Simulation summary

According to r2SCAN, an O atom (bonded to 1 Ga and 3 Zn; 2.32 Å from the defect) at interstitial H (charge -1; as a hydroxyl; nearest metals Zn at 2.2 Å, In at 2.5 Å, In at 2.6 Å, Ga at 2.7 Å and Zn at 2.7 Å) in amorphous In-Ga-Zn-O (In:Ga:Zn = 2:2:1) (remark: not checked against measurements; a learned potential made the glass; metals trap two of the electrons, and in HSE06 such forms are almost never as stable as charge +1; includes a lasting rearrangement of the glass; without the cell's charged background, about 0.2 eV higher per unit of positive charge; with the core hole its sign may differ) has an O 1s XPS binding energy shift (initial-state approximation) referenced to the mean of all O sites in the defect-free film of 0.60 eV and an initial-state O 1s core-level shift (CLS) from the same atom's binding energy in the pristine structure of 0.23 eV.